formula  symmetry  case  functional  remark  result
InP (indium phosphide)  F-43m  [100] tensile test at a constant confining pressure of 4 GPa, other stresses relaxed, stress and strain measured from the hydrostatically compressed state  r2SCAN  past the first instability in r2SCAN  minimum eigenvalue of the acoustic tensor at 27.5% tensile strain -1.6 GPa; minimum eigenvalue of the acoustic tensor at 30% tensile strain -2.4 GPa
WSi2  I4/mmm  C11b structure, under a constant hydrostatic pressure of 8 GPa, in tension along [100], other stresses relaxed, stress and strain counted from the hydrostatic state  r2SCAN  past the first instability in r2SCAN  minimum eigenvalue of the acoustic tensor at 15% tensile strain 25.7 GPa
MoSi2 (molybdenum disilicide)  I4/mmm  C11b phase, tensile loading in the [001] direction with the other stresses relaxed, hydrostatic pressure fixed at 4 GPa, stress and strain measured from the hydrostatically loaded state  r2SCAN  -  minimum eigenvalue of the acoustic tensor at 10% tensile strain 100.0 GPa
RuAl (ruthenium aluminide)  Pm-3m  (100) equi-biaxial tensile straining with free Poisson relaxation perpendicular to the plane  r2SCAN  run without spin, though a magnetic state lies lower at the highest stress  effective elastic constant of the slowest sound wave at a biaxial strain of 8% 57.0 GPa; effective elastic constant of the slowest sound wave at a biaxial strain of 10% 48.6 GPa
NiAl (nickel monoaluminide)  Pm-3m  [100] tensile test at a constant confining pressure of 8 GPa, other stresses relaxed, stress and strain measured from the hydrostatically compressed state  r2SCAN  -  minimum eigenvalue of the acoustic tensor at 35% tensile strain 9.4 GPa; minimum eigenvalue of the acoustic tensor at 37.5% tensile strain -1.3 GPa
TiN (titanium nitride)  Fm-3m  [100] tensile test at a constant confining pressure of 8 GPa, other stresses relaxed, stress and strain measured from the hydrostatically compressed state  r2SCAN  past the first instability in r2SCAN  minimum eigenvalue of the acoustic tensor at 10% tensile strain 99.9 GPa; minimum eigenvalue of the acoustic tensor at 12.5% tensile strain 53.2 GPa
GaAs (gallium arsenide)  F-43m  constant hydrostatic P = −2 GPa, (111)[11-2] shear, other σij relaxed, stress and strain referenced to the state under P alone  r2SCAN  -  minimum acoustic wave modulus ρv_min² (31.5% shear strain) 4.4 GPa
Au (gold)  Fm-3m  tensile axis ∥ [100], all other σij = 0  r2SCAN  past the first instability in r2SCAN  minimum eigenvalue of the acoustic tensor at 10% tensile strain -4.2 GPa; minimum eigenvalue of the acoustic tensor at 17.5% tensile strain -16.2 GPa; minimum eigenvalue of the acoustic tensor at 27.5% tensile strain -25.9 GPa
Rh (rhodium)  Fm-3m  (111) equi-biaxial tensile straining with free Poisson relaxation perpendicular to the plane  r2SCAN  run without spin, though a magnetic state lies lower at the highest stress  effective elastic constant of the slowest sound wave at a biaxial strain of 8% 44.7 GPa
Al (aluminum)  Fm-3m  uniaxial strain ⊥ (111), zero transverse strain  r2SCAN  past the first instability in r2SCAN  minimum eigenvalue of the acoustic tensor at 18% tensile strain 7.9 GPa
Ru (ruthenium)  P63/mmc  compressed along the [0001] axis, cell otherwise free to relax  r2SCAN  -  minimum Christoffel stiffness over all directions and polarizations (14% strain in compression) 38.8 GPa
Pt (platinum)  Fm-3m  under (111)[-1-12] shear, all other stress components relaxed  r2SCAN  a lower, probably false magnetic state was set aside; past the first instability in r2SCAN  minimum acoustic wave modulus ρv_min² (7% shear strain) -12.2 GPa; minimum acoustic wave modulus ρv_min² (12.2% shear strain) -22.5 GPa
CoSi2 (cobalt disilicide)  Fm-3m  C1 (fluorite) structure, hydrostatic pressure held at 8 GPa, pulled along [111] with the remaining stresses relaxed to that hydrostatic state, stress and strain zeroed after pressurization  r2SCAN  the structure may change to another form before the highest stress; past the first instability in r2SCAN  minimum eigenvalue of the acoustic tensor at 25% tensile strain 27.7 GPa; minimum eigenvalue of the acoustic tensor at 30% tensile strain 25.1 GPa